Computed values

DFT-PBEsol gives alpha-Si<sub>3</sub>N<sub>4</sub> (-3% (0001) biaxial strain) a hole effective mass m<sub>h</sub>* harmonically averaged over directions of 1.590 m0 and a mean biaxial stress (tension positive) of -14.44 GPa.